r²SCAN gives Pd2ZrAl (space group P4/mmm) a maximum ρλ over the transport axes of 18.0 ×10⁻¹⁶ Ω m² and a charge-current spin polarization Pj of 10 %.

r²SCAN predicts that CoPTa4 (space group P4/mcc, tetragonal) has a reflectivity (450 nm) of 57 %, a reflectivity (550 nm) of 56 %, a reflectivity (633 nm) of 56 % and a reflectivity (650 nm) of 56 %.

r²SCAN predicts that ScZr2NiCu2Al3 (space group Amm2) has a scandium 3d occupation number per atom of 1.8, a centroid of the occupied Sc 3d PDOS (EF = 0) of -1.78 eV, a zirconium 4d occupation number per atom of 3.2, a centroid of the occupied Zr 4d PDOS (EF = 0) of -1.89 eV, a nickel 3d occupation number per atom of 8.9 and a centroid of the occupied Ni 3d PDOS (EF = 0) of -2.28 eV.

HSE06 predicts that CaP2Pd2 (space group I4/mmm, tetragonal) has a theoretical energy band gap of 0.0 eV. As measured, it has a band gap of 0 eV (ThCr2Si2 type, a metal, no gap).

r2SCAN+rVV10 predicts that Cl3GaH2 (space group Cmcm, orthorhombic) has an energy above hull (E_hull) of 32 meV/atom, a crystal binding energy relative to isolated atoms of 2.82 eV atom⁻¹ and a density ρ of 2.43 g/cc.

r²SCAN gives KPaPdS3 (space group Cmcm, orthorhombic) an incompressibility of 41 GPa.

r²SCAN gives Ga2O7Ti2 (space group P21/c, monoclinic) a splitting of the top two valence bands of 0.17 eV.

r²SCAN gives ScTiNi (space group Pnma) a mean atoms-in-molecules (AIM) charge on Sc of 1.44 e, a mean atoms-in-molecules (AIM) charge on Ti of 1.02 e and a mean atoms-in-molecules (AIM) charge on Ni of -2.46 e.

r2SCAN+rVV10 predicts that Ag2Bi4Sr3 (space group C2/m, monoclinic) has a formation enthalpy of -0.6 eV atom⁻¹.

r²SCAN predicts that CuPd12Zn3 (space group P4/mmm, tetragonal) has a palladium 4d density of states at the Fermi energy per eV per palladium atom of 1.13, a copper 3d density of states at the Fermi energy per eV per copper atom of 0.15 and a zinc 3d density of states at the Fermi energy per eV per zinc atom of 0.013.

r²SCAN predicts that La2O13Te2W2 (space group P-1, triclinic) has a W–O nearest-neighbor distance of 1.75 Å, a Te–O nearest-neighbor distance of 1.85 Å and a La–O nearest-neighbor distance of 2.39 Å.

r²SCAN gives Co2RhTa2 (space group P4/mbm, tetragonal) a net magnetic moment μ of 0.0 μ_B/atom.

r2SCAN+U shifted to the HSE06 gap gives Ba3CoNb2O9 (space group P-3m1, trigonal) a direct absorption edge (α = 1 μm⁻¹) of 3.83 eV, a theoretical absorption onset energy minus bandgap of 0.58 eV, a direct absorption edge (α = 10 μm⁻¹) of 4.32 eV, a 589 nm absorption coefficient due to k-conserving transitions of 0.00 per μm and a η_max of an ideal 0.5 μm thick solar cell (direct transitions only) of 0.3 %.

r2SCAN+U predicts that CuLiO4Sb (space group Imma, orthorhombic) has a mean Li Bader volume of 3.4 Å^3, a mean Cu Bader volume of 9.6 Å^3, a mean Sb Bader volume of 9.1 Å^3 and a mean O Bader volume of 14.4 Å^3.

r2SCAN + SOC gives Sr2ZnMoO6 (space group Fm-3m) a spin splitting of the valence band of 0.00 meV, an α (VB spin splitting) of 0.00 eV Å, a spin-orbit-induced spin splitting in the conduction band of 0.00 meV and a conduction-band spin-splitting coefficient α of 0.00 eV Å.

r2SCAN+rVV10 shifted to the HSE06 gap gives Na2ZnBr4 (space group Pnma) a RI at 589 nm (along a) of 1.75, a refractive index along the b axis at 589 nm of 1.75 and a n (E ∥ c, λ = 589 nm) of 1.77.